{"compound": "C10H10F2O4S2", "space_group": "P-1", "method": "r2SCAN+rVV10 shifted to the HSE06 gap", "direct absorption onset at α = 1 μm⁻¹ [eV]": 4.98, "calculated onset energy in excess of the band gap Eg [eV]": 0.00, "direct absorption onset at α = 10 μm⁻¹ [eV]": 5.13, "direct optical absorption coefficient α at λ = 589 nm [per μm]": 0.00, "η_max of an ideal 0.5 μm thick solar cell (direct transitions only) [%]": 0.0}
{"compound": "CrVO4-type titanium(III) orthophosphate", "method": "r2SCAN+U shifted to the HSE06 gap", "direct absorption onset at α = 1 μm⁻¹ [eV]": 3.52, "calculated onset energy in excess of the band gap Eg [eV]": 0.34, "direct absorption onset at α = 10 μm⁻¹ [eV]": 5.15, "direct optical absorption coefficient α at λ = 589 nm [per μm]": 0.00, "η_max of an ideal 0.5 μm thick solar cell (direct transitions only) [%]": 0.8}
{"compound": "monoclinic NaEr(PO₄)F", "space_group": "C2/m, monoclinic", "method": "r2SCAN shifted to the HSE06 gap", "remark": "4f levels left out", "direct absorption onset at α = 1 μm⁻¹ [eV]": 8.44, "calculated onset energy in excess of the band gap Eg [eV]": 0.89, "direct absorption onset at α = 10 μm⁻¹ [eV]": 8.66, "direct optical absorption coefficient α at λ = 589 nm [per μm]": 0.00, "η_max of an ideal 0.5 μm thick solar cell (direct transitions only) [%]": 0.0}
{"compound": "monoclinic lead(II) titanate", "space_group": "C2/c, monoclinic", "method": "r2SCAN shifted to the HSE06 gap", "direct absorption onset at α = 1 μm⁻¹ [eV]": 4.02, "calculated onset energy in excess of the band gap Eg [eV]": 0.17, "direct absorption onset at α = 10 μm⁻¹ [eV]": 4.24, "direct optical absorption coefficient α at λ = 589 nm [per μm]": 0.00, "η_max of an ideal 0.5 μm thick solar cell (direct transitions only) [%]": 0.0}
{"compound": "monoclinic MnSn₃Br₆Cl₂", "space_group": "C2/m, monoclinic", "method": "r2SCAN+U+rVV10 shifted to the HSE06 gap", "direct absorption onset at α = 1 μm⁻¹ [eV]": 2.93, "calculated onset energy in excess of the band gap Eg [eV]": 0.23, "direct absorption onset at α = 10 μm⁻¹ [eV]": 3.33, "direct optical absorption coefficient α at λ = 589 nm [per μm]": 0.00, "η_max of an ideal 0.5 μm thick solar cell (direct transitions only) [%]": 4.9}
{"compound": "orthorhombic Zn₂Te₃O₇(TeO₃)", "space_group": "Pnma, orthorhombic", "method": "r2SCAN shifted to the HSE06 gap", "direct absorption onset at α = 1 μm⁻¹ [eV]": 3.99, "calculated onset energy in excess of the band gap Eg [eV]": 0.03, "direct absorption onset at α = 10 μm⁻¹ [eV]": 4.20, "direct optical absorption coefficient α at λ = 589 nm [per μm]": 0.00, "η_max of an ideal 0.5 μm thick solar cell (direct transitions only) [%]": 0.0}
{"compound": "orthorhombic C₃HO₆Tb", "space_group": "Pnma, orthorhombic", "method": "r2SCAN+rVV10 shifted to the HSE06 gap", "remark": "4f levels left out", "direct absorption onset at α = 1 μm⁻¹ [eV]": 5.13, "calculated onset energy in excess of the band gap Eg [eV]": 0.14, "direct absorption onset at α = 10 μm⁻¹ [eV]": 6.04, "direct optical absorption coefficient α at λ = 589 nm [per μm]": 0.00, "η_max of an ideal 0.5 μm thick solar cell (direct transitions only) [%]": 0.0}
{"compound": "C4H6Cl2CuN2O2", "space_group": "Pc", "method": "r2SCAN+rVV10 shifted to the HSE06 gap", "direct absorption onset at α = 1 μm⁻¹ [eV]": 3.62, "calculated onset energy in excess of the band gap Eg [eV]": 0.24, "direct absorption onset at α = 10 μm⁻¹ [eV]": 3.93, "direct optical absorption coefficient α at λ = 589 nm [per μm]": 0.00, "η_max of an ideal 0.5 μm thick solar cell (direct transitions only) [%]": 0.8}
{"compound": "triclinic C₁₆H₃₆I₈N₄O₄Pb₃", "space_group": "P1̄, triclinic", "method": "r2SCAN+rVV10 shifted to the HSE06 gap", "direct absorption onset at α = 1 μm⁻¹ [eV]": 3.92, "calculated onset energy in excess of the band gap Eg [eV]": 0.07, "direct absorption onset at α = 10 μm⁻¹ [eV]": 4.19, "direct optical absorption coefficient α at λ = 589 nm [per μm]": 0.00, "η_max of an ideal 0.5 μm thick solar cell (direct transitions only) [%]": 0.1}
{"compound": "rhombohedral Mn₃VBr₈", "space_group": "R3̄m, rhombohedral", "method": "r2SCAN+U+rVV10 shifted to the HSE06 gap", "direct absorption onset at α = 1 μm⁻¹ [eV]": 3.85, "calculated onset energy in excess of the band gap Eg [eV]": 0.08, "direct absorption onset at α = 10 μm⁻¹ [eV]": 5.62, "direct optical absorption coefficient α at λ = 589 nm [per μm]": 0.00, "η_max of an ideal 0.5 μm thick solar cell (direct transitions only) [%]": 0.1}
{"compound": "tetragonal lithium chlorite", "space_group": "P4₂/ncm, tetragonal", "method": "r2SCAN+rVV10 shifted to the HSE06 gap", "direct absorption onset at α = 1 μm⁻¹ [eV]": 5.31, "calculated onset energy in excess of the band gap Eg [eV]": 0.92, "direct absorption onset at α = 10 μm⁻¹ [eV]": 7.32, "direct optical absorption coefficient α at λ = 589 nm [per μm]": 0.00, "η_max of an ideal 0.5 μm thick solar cell (direct transitions only) [%]": 0.0}
{"compound": "monoclinic C₁₁H₉N₅O", "space_group": "P2₁, monoclinic", "method": "r2SCAN+rVV10 shifted to the HSE06 gap", "direct absorption onset at α = 1 μm⁻¹ [eV]": 4.29, "calculated onset energy in excess of the band gap Eg [eV]": 0.33, "direct absorption onset at α = 10 μm⁻¹ [eV]": 4.43, "direct optical absorption coefficient α at λ = 589 nm [per μm]": 0.00, "η_max of an ideal 0.5 μm thick solar cell (direct transitions only) [%]": 0.0}
{"compound": "triclinic Li₂MnCrF₆", "space_group": "P1, triclinic", "method": "r2SCAN+U shifted to the HSE06 gap", "direct absorption onset at α = 1 μm⁻¹ [eV]": 5.47, "calculated onset energy in excess of the band gap Eg [eV]": 1.48, "direct absorption onset at α = 10 μm⁻¹ [eV]": 8.38, "direct optical absorption coefficient α at λ = 589 nm [per μm]": 0.00, "η_max of an ideal 0.5 μm thick solar cell (direct transitions only) [%]": 0.0}
{"compound": "triclinic C₁₆H₁₇NO₄S₂", "space_group": "P1̄, triclinic", "method": "r2SCAN+rVV10 shifted to the HSE06 gap", "direct absorption onset at α = 1 μm⁻¹ [eV]": 3.18, "calculated onset energy in excess of the band gap Eg [eV]": 0.11, "direct absorption onset at α = 10 μm⁻¹ [eV]": 3.23, "direct optical absorption coefficient α at λ = 589 nm [per μm]": 0.00, "η_max of an ideal 0.5 μm thick solar cell (direct transitions only) [%]": 2.9}
{"compound": "orthorhombic zirconium(IV) fluoride", "space_group": "Ccce, orthorhombic", "method": "r2SCAN+rVV10 shifted to the HSE06 gap", "direct absorption onset at α = 1 μm⁻¹ [eV]": 7.95, "calculated onset energy in excess of the band gap Eg [eV]": 0.08, "direct absorption onset at α = 10 μm⁻¹ [eV]": 8.42, "direct optical absorption coefficient α at λ = 589 nm [per μm]": 0.00, "η_max of an ideal 0.5 μm thick solar cell (direct transitions only) [%]": 0.0}
{"compound": "tetragonal Rb₂AsBr₅", "space_group": "I4mm, tetragonal", "method": "r2SCAN+rVV10 shifted to the HSE06 gap", "direct absorption onset at α = 1 μm⁻¹ [eV]": 3.60, "calculated onset energy in excess of the band gap Eg [eV]": 0.27, "direct absorption onset at α = 10 μm⁻¹ [eV]": 3.64, "direct optical absorption coefficient α at λ = 589 nm [per μm]": 0.00, "η_max of an ideal 0.5 μm thick solar cell (direct transitions only) [%]": 0.8}
{"compound": "monoclinic C₈H₇Co₂O₆P", "space_group": "Cc, monoclinic", "method": "r2SCAN+rVV10 shifted to the HSE06 gap", "direct absorption onset at α = 1 μm⁻¹ [eV]": 3.94, "calculated onset energy in excess of the band gap Eg [eV]": 0.17, "direct absorption onset at α = 10 μm⁻¹ [eV]": 5.68, "direct optical absorption coefficient α at λ = 589 nm [per μm]": 0.00, "η_max of an ideal 0.5 μm thick solar cell (direct transitions only) [%]": 0.1}
{"compound": "triclinic C₂₂H₂₈N₆O₈Zn", "space_group": "P1̄, triclinic", "method": "r2SCAN+rVV10 shifted to the HSE06 gap", "direct absorption onset at α = 1 μm⁻¹ [eV]": 3.69, "calculated onset energy in excess of the band gap Eg [eV]": 0.00, "direct absorption onset at α = 10 μm⁻¹ [eV]": 3.70, "direct optical absorption coefficient α at λ = 589 nm [per μm]": 0.00, "η_max of an ideal 0.5 μm thick solar cell (direct transitions only) [%]": 0.6}
{"compound": "orthorhombic KCaIBr₂", "space_group": "Cmcm, orthorhombic", "method": "r2SCAN+rVV10 shifted to the HSE06 gap", "direct absorption onset at α = 1 μm⁻¹ [eV]": 5.61, "calculated onset energy in excess of the band gap Eg [eV]": 0.75, "direct absorption onset at α = 10 μm⁻¹ [eV]": 6.07, "direct optical absorption coefficient α at λ = 589 nm [per μm]": 0.00, "η_max of an ideal 0.5 μm thick solar cell (direct transitions only) [%]": 0.0}
{"compound": "triclinic C₈H₂₈Cu₂N₁₂O₆S₆", "space_group": "P1̄, triclinic", "method": "r2SCAN+rVV10 shifted to the HSE06 gap", "direct absorption onset at α = 1 μm⁻¹ [eV]": 3.61, "calculated onset energy in excess of the band gap Eg [eV]": 0.32, "direct absorption onset at α = 10 μm⁻¹ [eV]": 4.24, "direct optical absorption coefficient α at λ = 589 nm [per μm]": 0.00, "η_max of an ideal 0.5 μm thick solar cell (direct transitions only) [%]": 0.6}
{"compound": "tetragonal bismuth(V) fluoride", "space_group": "I4/m, tetragonal", "method": "r2SCAN+rVV10 shifted to the HSE06 gap", "direct absorption onset at α = 1 μm⁻¹ [eV]": 4.44, "calculated onset energy in excess of the band gap Eg [eV]": 0.33, "direct absorption onset at α = 10 μm⁻¹ [eV]": 4.58, "direct optical absorption coefficient α at λ = 589 nm [per μm]": 0.00, "η_max of an ideal 0.5 μm thick solar cell (direct transitions only) [%]": 0.0}
{"compound": "monoclinic CuNiF₄", "space_group": "Pc, monoclinic", "method": "r2SCAN+U shifted to the HSE06 gap", "direct absorption onset at α = 1 μm⁻¹ [eV]": 4.54, "calculated onset energy in excess of the band gap Eg [eV]": 0.11, "direct absorption onset at α = 10 μm⁻¹ [eV]": 5.29, "direct optical absorption coefficient α at λ = 589 nm [per μm]": 0.00, "η_max of an ideal 0.5 μm thick solar cell (direct transitions only) [%]": 0.0}
{"compound": "orthorhombic KTlAg₂I₄", "space_group": "I222, orthorhombic", "method": "r2SCAN+rVV10 shifted to the HSE06 gap", "direct absorption onset at α = 1 μm⁻¹ [eV]": 3.34, "calculated onset energy in excess of the band gap Eg [eV]": 0.58, "direct absorption onset at α = 10 μm⁻¹ [eV]": 3.42, "direct optical absorption coefficient α at λ = 589 nm [per μm]": 0.00, "η_max of an ideal 0.5 μm thick solar cell (direct transitions only) [%]": 1.6}
{"compound": "monoclinic disilver oxalate", "space_group": "P2₁/c, monoclinic", "method": "r2SCAN shifted to the HSE06 gap", "direct absorption onset at α = 1 μm⁻¹ [eV]": 4.09, "calculated onset energy in excess of the band gap Eg [eV]": 0.07, "direct absorption onset at α = 10 μm⁻¹ [eV]": 4.46, "direct optical absorption coefficient α at λ = 589 nm [per μm]": 0.00, "η_max of an ideal 0.5 μm thick solar cell (direct transitions only) [%]": 0.0}
{"compound": "orthorhombic Ge(N₂H₆)F₆·H₂O", "space_group": "Pnma, orthorhombic", "method": "r2SCAN+rVV10 shifted to the HSE06 gap", "direct absorption onset at α = 1 μm⁻¹ [eV]": 8.58, "calculated onset energy in excess of the band gap Eg [eV]": 0.42, "direct absorption onset at α = 10 μm⁻¹ [eV]": 9.20, "direct optical absorption coefficient α at λ = 589 nm [per μm]": 0.00, "η_max of an ideal 0.5 μm thick solar cell (direct transitions only) [%]": 0.0}
{"compound": "orthorhombic La₃PuO₈", "space_group": "Cmcm, orthorhombic", "method": "r2SCAN shifted to the HSE06 gap", "direct absorption onset at α = 1 μm⁻¹ [eV]": 3.15, "calculated onset energy in excess of the band gap Eg [eV]": 0.12, "direct absorption onset at α = 10 μm⁻¹ [eV]": 3.45, "direct optical absorption coefficient α at λ = 589 nm [per μm]": 0.00, "η_max of an ideal 0.5 μm thick solar cell (direct transitions only) [%]": 3.1}
{"compound": "SrMg30NiO32", "space_group": "P4/mmm", "method": "r2SCAN+U shifted to the HSE06 gap", "direct absorption onset at α = 1 μm⁻¹ [eV]": 6.05, "calculated onset energy in excess of the band gap Eg [eV]": 0.49, "direct absorption onset at α = 10 μm⁻¹ [eV]": 6.74, "direct optical absorption coefficient α at λ = 589 nm [per μm]": 0.00, "η_max of an ideal 0.5 μm thick solar cell (direct transitions only) [%]": 0.0}
{"compound": "triclinic Pb₂VO₂F₅", "space_group": "P1̄, triclinic", "method": "r2SCAN shifted to the HSE06 gap", "direct absorption onset at α = 1 μm⁻¹ [eV]": 4.06, "calculated onset energy in excess of the band gap Eg [eV]": 0.18, "direct absorption onset at α = 10 μm⁻¹ [eV]": 4.36, "direct optical absorption coefficient α at λ = 589 nm [per μm]": 0.00, "η_max of an ideal 0.5 μm thick solar cell (direct transitions only) [%]": 0.0}
{"compound": "hexagonal CaNb₄O₁₁", "space_group": "P6₃22, hexagonal", "method": "r2SCAN shifted to the HSE06 gap", "direct absorption onset at α = 1 μm⁻¹ [eV]": 4.34, "calculated onset energy in excess of the band gap Eg [eV]": 0.10, "direct absorption onset at α = 10 μm⁻¹ [eV]": 4.65, "direct optical absorption coefficient α at λ = 589 nm [per μm]": 0.00, "η_max of an ideal 0.5 μm thick solar cell (direct transitions only) [%]": 0.0}
{"compound": "monoclinic LiVO3", "space_group": "C2/c", "method": "r2SCAN shifted to the HSE06 gap", "direct absorption onset at α = 1 μm⁻¹ [eV]": 4.78, "calculated onset energy in excess of the band gap Eg [eV]": 0.12, "direct absorption onset at α = 10 μm⁻¹ [eV]": 4.84, "direct optical absorption coefficient α at λ = 589 nm [per μm]": 0.00, "η_max of an ideal 0.5 μm thick solar cell (direct transitions only) [%]": 0.0}
{"compound": "hexagonal AgScO₂", "space_group": "P6₃/mmc, hexagonal", "method": "r2SCAN shifted to the HSE06 gap", "direct absorption onset at α = 1 μm⁻¹ [eV]": 4.47, "calculated onset energy in excess of the band gap Eg [eV]": 0.92, "direct absorption onset at α = 10 μm⁻¹ [eV]": 4.52, "direct optical absorption coefficient α at λ = 589 nm [per μm]": 0.00, "η_max of an ideal 0.5 μm thick solar cell (direct transitions only) [%]": 0.0}
{"compound": "LuHI2", "space_group": "P63/mmc", "method": "r2SCAN+rVV10 shifted to the HSE06 gap", "direct absorption onset at α = 1 μm⁻¹ [eV]": 4.19, "calculated onset energy in excess of the band gap Eg [eV]": 0.52, "direct absorption onset at α = 10 μm⁻¹ [eV]": 4.26, "direct optical absorption coefficient α at λ = 589 nm [per μm]": 0.00, "η_max of an ideal 0.5 μm thick solar cell (direct transitions only) [%]": 0.0}